First-principles data

Crystal; System; Method; Remark; Result
CHOH* → CH* + OH* on Si-terminated tetragonal WSi2(112); -; rev-vdW-DF2; "not checked against measurements; the surface itself rearranges"; reaction energy (each species adsorbed separately) -1.92 eV
CH3OH + F → CH3O + HF reaction with all species adsorbed on Ir(211); -; optB88-vdW//rev-vdW-DF2; not checked against measurements; reaction energy (each species adsorbed separately) 0.09 eV
Ru(0001) at a terrace loading of 4.0 Cl/nm²; etch step *RuO + *Cl → RuOCl(g) (the Ru is an adatom, and takes Cl from the terrace), periodic surface cell, 1.01 nm² in area; RPBE//r2SCAN+rVV10; "not checked against measurements; a structure isn't fully relaxed; the open-shell product is less sure"; "reaction energy (to the separated products) 3.78 eV; desorption energy of the gaseous product (from its lowest adsorbed form found) 4.06 eV"
clean (110) surface of tungsten; "reaction Mo(NMe2)4 → Mo(NMe2)3* + NMe2* (Mo(NMe2)4 = tetrakis(dimethylamido)molybdenum) at a full inhibitor layer of butanethiol (bound by BuSH → C4H9* + S* + ½ H2; 2.7 per nm²), 1.48 nm² of surface per supercell"; optB88-vdW//r2SCAN+rVV10; "not checked against measurements; the inhibitors move aside, over an unknown barrier"; reaction energy (from the separated reactants to the adsorbed products) -0.91 eV